Calculated properties

Pt$_2$Co$_3$ [P$\bar{3}$m1, No. 164] was studied in SevenNet-0 (machine-learned potential) (remark: without LO-TO splitting), where its maximum zone-center phonon frequency (no LO-TO splitting) equals 237 cm^-1.
Within PET-MAD-S 1.6 (machine-learned potential), Zr5Zn2C3 [R-3m] (remark: without LO-TO splitting) is found to have a maximum zone-center phonon frequency (no LO-TO splitting) of 552 cm^-1.
C$_{18}$H$_{14}$O$_2$Se$_2$ [P$\bar{1}$, No. 2] (at p = 1 GPa) was studied in r2SCAN+D3(BJ) (remark: without LO-TO splitting), where its maximum zone-center phonon frequency (no LO-TO splitting) equals 3196 cm^-1.
Y$_2$TiAg$_6$ [P6/mmm, No. 191] was studied in MACE-MPA-0 (machine-learned potential) (remark: without LO-TO splitting), where its maximum zone-center phonon frequency (no LO-TO splitting) equals 180 cm^-1.
Within hybrid DFT (HSE06), Ir$_2$Ga$_2$Sn [P$\bar{3}$m1, No. 164] (remark: without LO-TO splitting) is found to have a maximum zone-center phonon frequency (no LO-TO splitting) of 230 cm^-1.
PdCo$_2$Sn$_4$ [R$\bar{3}$m, No. 166] was studied in PET-OMat-S (machine-learned potential) (remark: without LO-TO splitting), where its maximum zone-center phonon frequency (no LO-TO splitting) equals 202 cm^-1.
La$_2$Cu$_2$PbSn [P$\bar{6}$m2, No. 187] was studied in PET-OMAD-S (machine-learned potential) (remark: without LO-TO splitting), where its maximum zone-center phonon frequency (no LO-TO splitting) equals 167 cm^-1.
Ni$_3$In$_2$ [P$\bar{3}$m1, No. 164] was studied in PET-OMat-S (machine-learned potential) (remark: without LO-TO splitting), where its maximum zone-center phonon frequency (no LO-TO splitting) equals 222 cm^-1.
A sheet of ZnCl2 (+0.75% biaxial strain in its plane) was studied in PBEsol+U (remark: without LO-TO splitting), where its maximum zone-center phonon frequency (no LO-TO splitting) equals 275 cm^-1.
Ba$_2$WAuO$_6$ [C2/m, No. 12] was studied in PET-OMat-S (machine-learned potential) (remark: without LO-TO splitting), where its maximum zone-center phonon frequency (no LO-TO splitting) equals 744 cm^-1.
Within DFT-PBEsol, Ca$_4$Ag$_4$Bi$_3$Sb [I4mm, No. 107] (remark: without LO-TO splitting) is found to have a maximum zone-center phonon frequency (no LO-TO splitting) of 175 cm^-1.
Within CHGNet 0.3.0 (machine-learned potential), CdNiOS [P4/nmm, No. 129] (remark: without LO-TO splitting) is found to have a maximum zone-center phonon frequency (no LO-TO splitting) of 499 cm^-1.
Within PET-MAD-S 1.6 (machine-learned potential), Hg$_6$S$_3$SeTe$_2$ [Cm, No. 8] (remark: without LO-TO splitting) is found to have a maximum zone-center phonon frequency (no LO-TO splitting) of 257 cm^-1.
NiAu$_5$In$_4$ [C2/m, No. 12] was studied in DFT-PBEsol (remark: without LO-TO splitting), where its maximum zone-center phonon frequency (no LO-TO splitting) equals 203 cm^-1.
ZrGa$_{12}$ [Fm$\bar{3}$m, No. 225] was studied in SevenNet-0 (machine-learned potential) (remark: without LO-TO splitting), where its maximum zone-center phonon frequency (no LO-TO splitting) equals 311 cm^-1.
Within DFT (r2SCAN), thortveitite-type manganese pyrovanadate (-2.4% (001) biaxial strain, out-of-plane dimension fixed) (remark: without LO-TO splitting) is found to have a maximum zone-center phonon frequency (no LO-TO splitting) of 832 cm^-1.
Within PET-OMAD-S+D3(BJ) (machine-learned potential), InGaSeTe [R3m, No. 160] (remark: without LO-TO splitting) is found to have a maximum zone-center phonon frequency (no LO-TO splitting) of 256 cm^-1.
Fe$_5$PtCoNi$_3$ [P4mm, No. 99] was studied in PET-OMat-S (machine-learned potential) (remark: without LO-TO splitting), where its maximum zone-center phonon frequency (no LO-TO splitting) equals 275 cm^-1.
KCuC$_2$N$_2$ [R$\bar{3}$m, No. 166] was studied in DFT-PBEsol (remark: without LO-TO splitting), where its maximum zone-center phonon frequency (no LO-TO splitting) equals 2186 cm^-1.
Within rev-vdW-DF2, Sr$_2$MgCl$_6$ [C2/m, No. 12] (remark: without LO-TO splitting) is found to have a maximum zone-center phonon frequency (no LO-TO splitting) of 399 cm^-1.
RuPt8 [I4/mmm] was studied in MACE-MPA-0 (machine-learned potential) (remark: without LO-TO splitting), where its maximum zone-center phonon frequency (no LO-TO splitting) equals 165 cm^-1.
ScAu$_3$O$_6$ [P$\bar{1}$, No. 2] was studied in MACE-MPA-0+D3(BJ) (machine-learned potential) (remark: doubtful; without LO-TO splitting), where its maximum zone-center phonon frequency (no LO-TO splitting) equals 635 cm^-1.
Within EAM (force field), Ag6Pd [R-3] (remark: without LO-TO splitting) is found to have a maximum zone-center phonon frequency (no LO-TO splitting) of 169 cm^-1.
Within PET-MAD-S 1.6 (machine-learned potential), NaIn$_3$As$_2$S$_2$ [P$\bar{4}$m2, No. 115] (remark: without LO-TO splitting) is found to have a maximum zone-center phonon frequency (no LO-TO splitting) of 293 cm^-1.
Nb$_2$PtSi$_2$ [Immm, No. 71] was studied in DFT-PBEsol (remark: without LO-TO splitting), where its maximum zone-center phonon frequency (no LO-TO splitting) equals 518 cm^-1.
Within PET-OMat-S (machine-learned potential), Sc$_6$ZnTe$_2$ [P$\bar{6}$2m, No. 189] (remark: without LO-TO splitting) is found to have a maximum zone-center phonon frequency (no LO-TO splitting) of 224 cm^-1.
Within SevenNet-0 (machine-learned potential), lithium aluminum selenide [R3m, No. 160] (remark: without LO-TO splitting) is found to have a maximum zone-center phonon frequency (no LO-TO splitting) of 455 cm^-1.
Within DFT (r2SCAN), NaLiNb2Te4 [P-3m1] (remark: without LO-TO splitting) is found to have a maximum zone-center phonon frequency (no LO-TO splitting) of 312 cm^-1.
Within GFN1-xTB (tight binding), Pb$_4$SnSeTe$_4$ [I4/mmm, No. 139] (remark: without LO-TO splitting) is found to have a maximum zone-center phonon frequency (no LO-TO splitting) of 193 cm^-1.
Within PET-OMat-S (machine-learned potential), Ni$_9$In$_2$GaN$_3$ [P$\bar{3}$m1, No. 164] (remark: without LO-TO splitting) is found to have a maximum zone-center phonon frequency (no LO-TO splitting) of 577 cm^-1.
hexagonal potassium bismuthide [P6$_3$/mmc, No. 194] (at p = 1 GPa) was studied in PET-OMAD-S+D3(BJ) (machine-learned potential) (remark: without LO-TO splitting), where its maximum zone-center phonon frequency (no LO-TO splitting) equals 152 cm^-1.
Ba5SrLa2Cd8 [I4/mmm] was studied in PET-MAD-S 1.6 (machine-learned potential) (remark: without LO-TO splitting), where its maximum zone-center phonon frequency (no LO-TO splitting) equals 111 cm^-1.